First-principles data

We ran r2SCAN meta-GGA on WMo₃Ni₄S₁₆ [C2, #5] and found that its calculated band gap is 0.00 eV.
When TiPd2O6 [P-31m] is calculated with HSE06 hybrid DFT, the calculated band gap is 2.19 eV.
We ran SOGGA11 on Sc₅RbTe₈ [C2/m, #12] (under uniaxial strain of -2% in the [100] direction) and found that its calculated band gap is 0.40 eV.
We ran DFT (PBEsol) on PdTi₅ [P4/mmm, #123] and found that its calculated band gap is 0.00 eV.
When La2Cr3Si [P63/mmc] is calculated with HSE06 hybrid DFT, the calculated band gap is 0.00 eV.
We ran GW (G0W0@PBEsol) on Ta₂BaSe₂S₄ [Cm, #8] (under 0.5 GPa pressure) and found that its calculated band gap is 1.92 eV.
When Tl2YBiS4 [Imma] is calculated with HSE06 hybrid DFT, the calculated band gap is 0.00 eV.
We ran HSE06 hybrid DFT on In₆BaSi₂ [P4/mmm, #123] and found that its calculated band gap is 0.00 eV.
We ran HSE12 on Ni₅Pt₇ [Pmm2, #25] and found that its calculated band gap is 0.00 eV.
We ran r2SCAN+D3(BJ) on Hf3ZrS5Te3 [P3m1] (+1.6% biaxial strain in the (0001) plane) (remark: doubtful: the gap is so narrow that the bands may be crossed or inverted) and found that its calculated band gap is 0.02 eV.
We ran vdW-DF-cx on C4H9Cl2F3O3PSSb [P21/c] and found that its calculated band gap is 4.08 eV.
We ran HSE06 hybrid DFT on Zn₇MgSe₈ [I-42m, #121] and found that its calculated band gap is 2.55 eV.
We ran DFT (PBEsol) on Sn₃Ga₂Cd₂ [C2/c, #15] (P-1-ordered, unlike-pair fraction 75%) and found that its calculated band gap is 0.00 eV.
When In₄NP₃ [Pmm2, #25] is calculated with r2SCAN meta-GGA, the calculated band gap is 0.00 eV.
We ran r2SCAN meta-GGA on PbHfO₄ [Cmmm, #65] and found that its calculated band gap is 1.41 eV.
We ran TASK on CuKRb₂Cs₂Sb₂ [R-3m, #166] and found that its calculated band gap is 2.56 eV.
When SbAuF6 [Fm-3m] is calculated with r2SCAN meta-GGA (remark: doubtful), the calculated band gap is 0.59 eV.
When Ag₃NiPt₂ [C2/m, #12] (keeping the Pt₂NiCu₃ lattice) is calculated with TASK, the calculated band gap is 0.00 eV.
When GaSrBa₂O [P4/mmm, #123] is calculated with HSE06 hybrid DFT, the calculated band gap is 0.00 eV.
When ilmenite-type ZnSiO3 [R-3] is calculated with HSE06 hybrid DFT, the calculated band gap is 5.89 eV.
Experiment gives unstrained Au (Fm-3m) a band gap of 0 eV (a metal, no gap). We ran HSE06 hybrid DFT on Au [Fm-3m] (+2.4% uniaxial strain along [110]) and found that its calculated band gap is 0.00 eV.
When Al₂TaTi₃C₂ [P3m1, #156] ((10-10) plane strained biaxially by +1.5%) is calculated with WC, the calculated band gap is 0.00 eV.
We ran DFT-LDA on Zn₄Ru₄MgLi₃ [Cm, #8] and found that its calculated band gap is 0.00 eV.
When C₇H₃F₂N [P2₁/m, #11] (under 4 GPa pressure) is calculated with HSE06+D3(BJ), the calculated band gap is 4.07 eV.
In the lab, unstrained HfS3 (ZrSe3 type, P21/m) shows an optical gap of 2.8 eV (optical absorption). When hafnium trisulfide [P2₁/m, #11] ([010] axis strained by +1%, remaining dimensions unchanged) is calculated with HSE06+D3, the calculated band gap is 1.99 eV.
We ran RS-DDH on TaAuBr₆ [R-3, #148] (under 4 GPa pressure) and found that its calculated band gap is 1.35 eV.
When plutonium disilicide [I4₁/amd, #141] is calculated with HISS (remark: not the ground state), the calculated band gap is 0.00 eV.
When NbRb₃O₄ [I-42m, #121] ((100) plane strained biaxially by +4.5%) is calculated with SCAN, the calculated band gap is 3.52 eV.
We ran r2SCAN+D3(BJ) on silicon tetrachloride [I-43m, #217] and found that its calculated band gap is 6.31 eV.
When SnSeO [P3₁, #144] is calculated with WC, the calculated band gap is 1.04 eV.
We ran DFT (PBEsol) on BiPd₆Pb [P4/mmm, #123] and found that its calculated band gap is 0.00 eV.
When NbMg₂N₃ [C2/c, #15] (keeping the Mg₂SbN₃ lattice) is calculated with DFT (PBEsol), the calculated band gap is 1.27 eV.